DFT results

rhombohedral SrPtAl₂ (101̄0) surface (space group R3̄m), 9.9 Å film by SOGGA (remark: doubtful: it includes the strain energy of another functional's geometry) → surface energy 1.33 J/m2
CoPdAu2Sn4 (space group C2/m), (010) surface, 10.3 Å film by r2SCAN → surface energy 0.99 J/m2